Computed values

| compound | case | theory | remark | result |
|---|---|---|---|---|
| substitutional rhenium on an titanium site in a-Ti38B25N37 | mean across local environments, one per site | PBEsol on r2SCAN geometries | not checked against measurements; a learned potential made the glass; the electronic state varies in some hops; sites were chosen for an easy hop of the host's atom | hopping barrier to a neighbouring vacant Ti site 2.29 eV; activation energy of the vacancy hop relative to that of Ti itself (difference in barriers minus vacancy binding) 1.19 eV |
| substitutional lanthanum on an titanium site in a-TiB2 | mean across local environments, one per site | PBEsol on r2SCAN geometries | not checked against measurements; a learned potential made the glass; sites were chosen for an easy hop of the host's atom | hopping barrier to a neighbouring vacant Ti site 0.83 eV |
| substitutional beryllium on an titanium site in a-TiB2 | mean across local environments, one per site | r2SCAN | not checked against measurements; a learned potential made the glass; some hops end in hardly any well; sites were chosen for an easy hop of the host's atom | hopping barrier to a neighbouring vacant Ti site 0.49 eV |